First-principles data

r2SCAN meta-GGA predicts that InGaHfF6 in C2, No. 5 has an electron mass (at 17° from c) of 0.76 m_e, an electron mass (at 17° from the normal to the bc plane) of 2.1 m_e and an electron mass (along b) of 18 m_e.

r2SCAN+rVV10 gives K2Hg3Si2S8 in C2, No. 5 an electron mass (along [101]) of 0.30 m_e, an electron mass (along [10−1]) of 0.51 m_e and an electron mass (along b) of 0.92 m_e.

r2SCAN+rVV10 gives C19H11NO2 in Pc, No. 7 an electron mass (at 30° from the normal to the bc plane) of 8.2 m_e, an electron mass (at 19° from [10−1]) of 16 m_e and an electron mass (along b) of 17 m_e.

r2SCAN+rVV10 predicts that Cs2SnAs2S6 in P-3m1, No. 164 has an electron mass (in the ab plane) of 0.17 m_e and an electron mass (along c) of 5.1 m_e.